DFT results

- hydroxylated monoclinic HfO2(001), with 7.6 bridging OH per nm², then modified (OH replaced by F: 0.9 per nm²), recoil ejection of HfF from the surface, HfF (bridging ligands included) given a 17.99 eV kick normal to and out of the surface, 5 Hf-O and 1 F-Hf bonds to the surface, Hf lying 1.75 Å below the top atom, 1.06 nm² lateral cell, 0 K, one MD run, desorbing fragment = kicked atoms with retained ligands, minus any fragments that broke loose: r²SCAN molecular dynamics (remark: may be off, as the trajectory didn't conserve energy well) kinetic energy of the departing fragment along the normal (at 13.3 fs) 15.43 eV, kinetic energy of the departing fragment along the normal (at 26.8 fs) 12.41 eV, kinetic energy of the departing fragment along the normal (at 41.8 fs) 9.86 eV, kinetic energy of the departing fragment along the normal (at 58.3 fs) 7.63 eV, kinetic energy of the departing fragment along the normal (at 79.3 fs) 4.84 eV, kinetic energy of the departing fragment along the normal (at 104.8 fs) 3.19 eV
- reconstructed amorphous Al₂O₃ with OH, plus 7.2 HF per nm², recoil ejection of AlF2 from the surface, centre-of-mass kick of 11.28 eV on AlF₂ along the outward normal, anchored by 1 Al-O and 2 Al-F bonds, Al 1.99 Å under the highest atom, 1.11 nm² cell, 0 K, one trajectory, fragment defined as the kicked atoms plus attached ligands, excluding any that came off: r²SCAN molecular dynamics (remark: may be off, as the trajectory didn't conserve energy well; a learned potential made the glass) kinetic energy of the departing fragment along the normal (at 104.8 fs) 1.98 eV, kinetic energy of the departing fragment along the normal (at 125.8 fs) 1.56 eV, kinetic energy of the departing fragment along the normal (at 149.8 fs) 1.60 eV, kinetic energy of the departing fragment along the normal (at 173.54 fs) 1.41 eV
- (100) surface of MgO, initially bare, where 8.5 O per nm² are each replaced by 2 F, recoil ejection of MgF4 from the surface, kick along the outward normal to the group MgF4 as a whole with ligands that it shared with its neighbours, which has 1 Mg-O and 6 F-Mg bonds to the surface and whose Mg is outermost, 1.41 nm² cell at 0 K, one trajectory after a recoil of 11.25 eV, the departing fragment being the kicked atoms with any ligands that hung on them, less any that have broken away: r²SCAN molecular dynamics kinetic energy of the departing fragment along the normal (at 191.76 fs) 0.38 eV
- Si₀.₅Ge₀.₅(100) with Si–OH and Ge–H on each dimer, the two orientations alternating along the row, recoil ejection of GeH from the surface, kick along the outward normal to the group GeH as a whole, which has 2 Ge-Ge and 1 Ge-Si bonds to the surface and whose Ge lies 2.09 Å below the highest atom, 1.22 nm² cell at 0 K, one trajectory after a recoil of 8.068 eV, the departing fragment being the kicked atoms with any ligands that hung on them, less any that have broken away: r²SCAN molecular dynamics kinetic energy of the departing fragment along the normal (at 138.87 fs) 0.91 eV, kinetic energy of the departing fragment along the normal (at 173.37 fs) 0.77 eV
- a-Si₃N₄ with NH₂ and NH (reconstructed) + 3.4 HF nm⁻², recoil ejection of Si from the surface, kick along the outward normal to the Si atom and not to its ligands, which has 3 Si-N and 1 Si-F bonds to the surface or its ligands and lies 2.02 Å below the highest atom, 1.16 nm² cell at 0 K, one trajectory after a recoil of 19.0 eV, the departing fragment being the kicked atoms with any ligands that hung on them, less any that have broken away: r²SCAN molecular dynamics (remark: a learned potential made the glass) kinetic energy of the departing fragment along the normal (at 112.81 fs) 1.17 eV, kinetic energy of the departing fragment along the normal (at 135.27 fs) 1.13 eV